DFT results

Within r²SCAN, EuCdPb (P63mc) is found to have a plasma frequency of 1.46 eV, a rms Fermi velocity of 4.28 ×10⁵ m/s, a resistivity times mean free path of 105 ×10⁻¹⁶ Ω m², a lowest plasma frequency of 1.05 eV, a highest plasma frequency of 1.63 eV and a resistivity times mean free path along best axis of 87.3 ×10⁻¹⁶ Ω m².
cubic MgMn4S8 (#216) was studied in r²SCAN, where its plasma frequency equals 2.13 eV, its rms Fermi velocity equals 3.39 ×10⁵ m/s, its resistivity times mean free path equals 38.1 ×10⁻¹⁶ Ω m² and its spin polarisation of current equals 100 %.
Within r²SCAN, tetragonal PdPt9Zr2 (#123) is found to have a plasma frequency of 4.06 eV, a rms Fermi velocity of 3.50 ×10⁵ m/s, a resistivity times mean free path of 12.2 ×10⁻¹⁶ Ω m², a lowest plasma frequency of 2.96 eV, a highest plasma frequency of 4.51 eV and a resistivity times mean free path along best axis of 10.1 ×10⁻¹⁶ Ω m².
Within r²SCAN, tetragonal AlIr2LaTi (#119) is found to have a plasma frequency of 3.48 eV, a rms Fermi velocity of 3.58 ×10⁵ m/s, a resistivity times mean free path of 15.4 ×10⁻¹⁶ Ω m², a lowest plasma frequency of 2.75 eV, a highest plasma frequency of 3.79 eV and a resistivity times mean free path along best axis of 13.0 ×10⁻¹⁶ Ω m².
Within r²SCAN, Ni3Ti-type HfPt3 is found to have a plasma frequency of 2.07 eV, a rms Fermi velocity of 5.62 ×10⁵ m/s, a resistivity times mean free path of 70.6 ×10⁻¹⁶ Ω m², a lowest plasma frequency of 1.87 eV, a highest plasma frequency of 2.43 eV and a resistivity times mean free path along best axis of 47.2 ×10⁻¹⁶ Ω m².
hexagonal GaHf5Sn3 (#193) was studied in r²SCAN, where its plasma frequency equals 2.93 eV, its rms Fermi velocity equals 3.59 ×10⁵ m/s, its resistivity times mean free path equals 22.4 ×10⁻¹⁶ Ω m², its lowest plasma frequency equals 2.36 eV, its highest plasma frequency equals 3.82 eV and its resistivity times mean free path along best axis equals 15.4 ×10⁻¹⁶ Ω m².
Within r²SCAN, orthorhombic Ba2In5Pd4 (#69) is found to have a plasma frequency of 3.90 eV, a rms Fermi velocity of 5.40 ×10⁵ m/s, a resistivity times mean free path of 18.7 ×10⁻¹⁶ Ω m², a lowest plasma frequency of 3.49 eV, a highest plasma frequency of 4.26 eV and a resistivity times mean free path along best axis of 16.8 ×10⁻¹⁶ Ω m².
Within r²SCAN, orthorhombic PPd7 (#41) is found to have a plasma frequency of 2.69 eV, a rms Fermi velocity of 2.78 ×10⁵ m/s, a resistivity times mean free path of 21.1 ×10⁻¹⁶ Ω m², a lowest plasma frequency of 2.04 eV, a highest plasma frequency of 3.00 eV and a resistivity times mean free path along best axis of 17.2 ×10⁻¹⁶ Ω m².
hexagonal CePt2Sn (#194) was studied in r²SCAN, where its plasma frequency equals 3.42 eV, its rms Fermi velocity equals 2.79 ×10⁵ m/s, its resistivity times mean free path equals 15.8 ×10⁻¹⁶ Ω m², its lowest plasma frequency equals 1.77 eV, its highest plasma frequency equals 3.99 eV and its resistivity times mean free path along best axis equals 12.2 ×10⁻¹⁶ Ω m².
CrRh6Al (P4/mmm) was studied in r²SCAN, where its plasma frequency equals 4.47 eV, its rms Fermi velocity equals 3.60 ×10⁵ m/s, its resistivity times mean free path equals 10.1 ×10⁻¹⁶ Ω m², its lowest plasma frequency equals 3.70 eV, its highest plasma frequency equals 4.81 eV and its resistivity times mean free path along best axis equals 9.16 ×10⁻¹⁶ Ω m².
Within r²SCAN, monoclinic Ag8SnZn2 (#10) is found to have a plasma frequency of 6.16 eV, a rms Fermi velocity of 9.77 ×10⁵ m/s, a resistivity times mean free path of 13.3 ×10⁻¹⁶ Ω m², a lowest plasma frequency of 5.18 eV, a highest plasma frequency of 6.82 eV and a resistivity times mean free path along best axis of 11.5 ×10⁻¹⁶ Ω m².
monoclinic CuLa8Si2 (#12) was studied in r²SCAN, where its plasma frequency equals 2.12 eV, its rms Fermi velocity equals 2.30 ×10⁵ m/s, its resistivity times mean free path equals 27.3 ×10⁻¹⁶ Ω m², its lowest plasma frequency equals 1.63 eV, its highest plasma frequency equals 2.53 eV and its resistivity times mean free path along best axis equals 19.7 ×10⁻¹⁶ Ω m².
Within r²SCAN, Tl3Mn2ScSe6 (C2/m) is found to have a plasma frequency of 2.01 eV, a rms Fermi velocity of 3.10 ×10⁵ m/s, a resistivity times mean free path of 43.5 ×10⁻¹⁶ Ω m², a lowest plasma frequency of 1.60 eV, a highest plasma frequency of 2.48 eV and a resistivity times mean free path along best axis of 30.3 ×10⁻¹⁶ Ω m².
monoclinic Ca3Cu2Ge4 (#12) was studied in r²SCAN, where its plasma frequency equals 3.42 eV, its rms Fermi velocity equals 4.96 ×10⁵ m/s, its resistivity times mean free path equals 22.5 ×10⁻¹⁶ Ω m², its lowest plasma frequency equals 2.09 eV, its highest plasma frequency equals 4.12 eV and its resistivity times mean free path along best axis equals 15.9 ×10⁻¹⁶ Ω m².
monoclinic As3C3Hf2Ta4 (#15) was studied in r²SCAN, where its plasma frequency equals 3.26 eV, its rms Fermi velocity equals 5.26 ×10⁵ m/s, its resistivity times mean free path equals 25.7 ×10⁻¹⁶ Ω m², its lowest plasma frequency equals 2.82 eV, its highest plasma frequency equals 3.46 eV and its resistivity times mean free path along best axis equals 22.8 ×10⁻¹⁶ Ω m².
Within r²SCAN, monoclinic AgAlZn5 (#15) is found to have a plasma frequency of 6.04 eV, a rms Fermi velocity of 10.2 ×10⁵ m/s, a resistivity times mean free path of 14.7 ×10⁻¹⁶ Ω m², a lowest plasma frequency of 5.89 eV, a highest plasma frequency of 6.22 eV and a resistivity times mean free path along best axis of 13.9 ×10⁻¹⁶ Ω m².
orthorhombic cupric selenide (#63) was studied in r²SCAN+rVV10, where its plasma frequency equals 3.42 eV, its rms Fermi velocity equals 4.52 ×10⁵ m/s, its resistivity times mean free path equals 20.2 ×10⁻¹⁶ Ω m², its lowest plasma frequency equals 3.19 eV, its highest plasma frequency equals 3.71 eV and its resistivity times mean free path along best axis equals 15.4 ×10⁻¹⁶ Ω m².
Within r²SCAN, V4W2Al3C3 (C2/c) is found to have a plasma frequency of 3.91 eV, a rms Fermi velocity of 4.13 ×10⁵ m/s, a resistivity times mean free path of 13.9 ×10⁻¹⁶ Ω m², a lowest plasma frequency of 2.43 eV, a highest plasma frequency of 4.48 eV and a resistivity times mean free path along best axis of 10.9 ×10⁻¹⁶ Ω m².
Within r²SCAN, monoclinic AgAu3Ca6 (#11) is found to have a plasma frequency of 2.48 eV, a rms Fermi velocity of 3.17 ×10⁵ m/s, a resistivity times mean free path of 27.3 ×10⁻¹⁶ Ω m², a lowest plasma frequency of 2.27 eV, a highest plasma frequency of 2.76 eV and a resistivity times mean free path along best axis of 22.0 ×10⁻¹⁶ Ω m².
cubic La4Pb3 (#220) was studied in r²SCAN, where its plasma frequency equals 0.52 eV, its rms Fermi velocity equals 3.17 ×10⁵ m/s and its resistivity times mean free path equals 682 ×10⁻¹⁶ Ω m².
Within r²SCAN, tetragonal B2Co2Y (#139) is found to have a plasma frequency of 4.32 eV, a rms Fermi velocity of 5.34 ×10⁵ m/s, a resistivity times mean free path of 14.3 ×10⁻¹⁶ Ω m², a lowest plasma frequency of 3.90 eV, a highest plasma frequency of 5.06 eV and a resistivity times mean free path along best axis of 10.0 ×10⁻¹⁶ Ω m².
tetragonal Al7Eu2Zn (#99) was studied in r²SCAN, where its plasma frequency equals 3.55 eV, its rms Fermi velocity equals 6.19 ×10⁵ m/s, its resistivity times mean free path equals 26.8 ×10⁻¹⁶ Ω m², its lowest plasma frequency equals 2.06 eV, its highest plasma frequency equals 4.09 eV and its resistivity times mean free path along best axis equals 20.9 ×10⁻¹⁶ Ω m².
monoclinic Ba2Ca3Rh2 (#12) was studied in r²SCAN, where its plasma frequency equals 2.47 eV, its rms Fermi velocity equals 3.65 ×10⁵ m/s, its resistivity times mean free path equals 31.9 ×10⁻¹⁶ Ω m², its lowest plasma frequency equals 1.94 eV, its highest plasma frequency equals 2.73 eV and its resistivity times mean free path along best axis equals 26.8 ×10⁻¹⁶ Ω m².
trigonal H12Ni2Ra3 (#164) was studied in r²SCAN, where its plasma frequency equals 0.60 eV, its rms Fermi velocity equals 2.04 ×10⁵ m/s, its resistivity times mean free path equals 308 ×10⁻¹⁶ Ω m², its lowest plasma frequency equals 0.35 eV, its highest plasma frequency equals 0.69 eV and its resistivity times mean free path along best axis equals 242 ×10⁻¹⁶ Ω m².
Within r²SCAN, Lu4NiGa12 (Im-3m) is found to have a plasma frequency of 3.27 eV, a rms Fermi velocity of 6.45 ×10⁵ m/s and a resistivity times mean free path of 32.2 ×10⁻¹⁶ Ω m².
Ca2MgAu7 (P-4m2) was studied in r²SCAN, where its plasma frequency equals 4.84 eV, its rms Fermi velocity equals 7.33 ×10⁵ m/s, its resistivity times mean free path equals 17.0 ×10⁻¹⁶ Ω m², its lowest plasma frequency equals 4.62 eV, its highest plasma frequency equals 5.25 eV and its resistivity times mean free path along best axis equals 13.6 ×10⁻¹⁶ Ω m².
orthorhombic GaPdSm (#62) was studied in r²SCAN, where its plasma frequency equals 3.41 eV, its rms Fermi velocity equals 3.98 ×10⁵ m/s, its resistivity times mean free path equals 18.2 ×10⁻¹⁶ Ω m², its lowest plasma frequency equals 2.79 eV, its highest plasma frequency equals 3.80 eV and its resistivity times mean free path along best axis equals 14.9 ×10⁻¹⁶ Ω m².
Within r²SCAN, tetragonal RuZr5 (#123) is found to have a plasma frequency of 4.25 eV, a rms Fermi velocity of 3.98 ×10⁵ m/s, a resistivity times mean free path of 11.3 ×10⁻¹⁶ Ω m², a lowest plasma frequency of 2.63 eV, a highest plasma frequency of 4.86 eV and a resistivity times mean free path along best axis of 8.60 ×10⁻¹⁶ Ω m².
Within r²SCAN, orthorhombic Ga2La3Ni3 (#63) is found to have a plasma frequency of 2.63 eV, a rms Fermi velocity of 2.79 ×10⁵ m/s, a resistivity times mean free path of 21.3 ×10⁻¹⁶ Ω m², a lowest plasma frequency of 1.98 eV, a highest plasma frequency of 3.10 eV and a resistivity times mean free path along best axis of 16.0 ×10⁻¹⁶ Ω m².
Within r²SCAN, orthorhombic Ca5ScZn6 (#65) is found to have a plasma frequency of 4.40 eV, a rms Fermi velocity of 5.41 ×10⁵ m/s, a resistivity times mean free path of 14.7 ×10⁻¹⁶ Ω m², a lowest plasma frequency of 4.04 eV, a highest plasma frequency of 4.56 eV and a resistivity times mean free path along best axis of 13.5 ×10⁻¹⁶ Ω m².
orthorhombic Cu3GaY4 (#25) was studied in r²SCAN, where its plasma frequency equals 2.74 eV, its rms Fermi velocity equals 2.94 ×10⁵ m/s, its resistivity times mean free path equals 21.0 ×10⁻¹⁶ Ω m², its lowest plasma frequency equals 1.59 eV, its highest plasma frequency equals 3.79 eV and its resistivity times mean free path along best axis equals 12.1 ×10⁻¹⁶ Ω m².
Within r²SCAN, Hf6PtIn2 (P-62m) is found to have a plasma frequency of 3.80 eV, a rms Fermi velocity of 4.07 ×10⁵ m/s, a resistivity times mean free path of 14.5 ×10⁻¹⁶ Ω m², a lowest plasma frequency of 1.72 eV, a highest plasma frequency of 6.12 eV and a resistivity times mean free path along best axis of 5.85 ×10⁻¹⁶ Ω m².